DFT results

| Formula | Space group | System | measured | Theory | Remark | Electron band mass [m0] |
|---|---|---|---|---|---|---|
| NiWO4 | P2/c | -3.6% uniaxial strain along [001], other dimensions held | - | r2SCAN | - | 1.10 |
| monoclinic Cd4S3Se | Pm | - | - | LDA | - | 0.08 |
| orthorhombic Li3AgAuCl5 | Imm2 | - | - | PBE+D3(BJ) | - | 0.57 |
| zinc-blende CdS | F-43m | +3% biaxial strain in the (111) plane | unstrained CdS (wurtzite, P63mc): electron mass = 0.208 m_e | LDA | - | 0.08 |
| rhombohedral yttrium orthoaluminate | R32 | - | - | PBE | - | 0.48 |
| rhombohedral BaPbS2 | R-3m | -3% uniaxial strain parallel to [11-20] | - | PBEsol | - | 0.26 |
| rhombohedral SrSc2SnO6 | R32 | - | - | LDA | - | 0.40 |
| YCrO3 | Pnma | +1% biaxial strain in the (100) plane | - | r2SCAN | not the ground state; doubtful: the result may have an error that comes from the set-up or the analysis | 1.45 |
| trigonal MgCd5Se3Te3 | P3m1 | - | - | PBE+D3(BJ) | doubtful: the cell isn't fully relaxed | 0.07 |
| Cd4SnSiO8 | F-43m | - | - | PBE | - | 0.18 |
| YScInN3 | I4mm | -2% biaxial strain in the (100) plane | - | GLLB-SC | doubtful | 0.40 |
| orthorhombic ThZnSe3 | Cmcm | - | - | r2SCAN | - | 0.29 |
| monoclinic GeSi2O6 | C2 | -4.5% biaxial strain parallel to (001) | - | PBE+D3 | - | 0.51 |
| rhombohedral AlGa3O6 | R-3 | - | - | LDA | - | 0.29 |
| WMoS4 | - | sheet | - | PBEsol | - | 0.42 |
| MgCdSn2O6 | R3 | +3% uniaxial strain along [0001] | - | PBEsol | - | 0.22 |
| α-BeCl2 | Ibam | +4.5% uniaxial strain along [001], other dimensions held | - | LDA | - | 0.37 |
| CuAlCl4 | P-42c | +4.5% shear strain between [001] and [110] | - | r2SCAN | - | 0.41 |
| CsBaI3 | Pm-3m | - | - | TPSS | - | 0.40 |
| monoclinic GaAl4As5 | Cm | - | - | r2SCAN | doubtful | 0.33 |
| monoclinic NbVO5 | Cm | -1.2% biaxial strain parallel to (001) | - | RPBE | - | 1.59 |
| monoclinic HgP4 | P2_1/c | - | - | r2SCAN | - | 0.34 |
| orthorhombic Ba2TiPbO6 | Amm2 | -3% uniaxial strain parallel to [100] | - | PBEsol | - | 0.82 |
| orthorhombic tantalum pentoxide | Cmmm | (001) in-plane biaxial strain of +1%, no out-of-plane cell relaxation | - | rev-vdW-DF2 | doubtful | 0.41 |